{"formula": "indium phosphide", "sg": "No. 216", "case": "periodically ordered alloy containing 1 Cd_In per 8 In lattice sites, charge-neutral In7CdP8 cell with F-43m symmetry, sheared on the (111) plane in the [11-2] direction, remaining stresses relaxed to zero", "xc": "r2SCAN", "bond distance r_Cd–P (bond with the largest elongation, shear strain 0%) [angstrom]": 2.546, "bond distance r_Cd–P (bond with the largest elongation, shear strain 1.4%) [angstrom]": 2.545, "bond distance r_Cd–P (bond with the largest elongation, shear strain 3.5%) [angstrom]": 2.545, "bond distance r_Cd–P (bond with the largest elongation, shear strain 7%) [angstrom]": 2.546, "bond distance r_Cd–P (bond with the largest elongation, shear strain 10.5%) [angstrom]": 2.550, "bond distance r_Cd–P (bond with the largest elongation, shear strain 14%) [angstrom]": 2.557}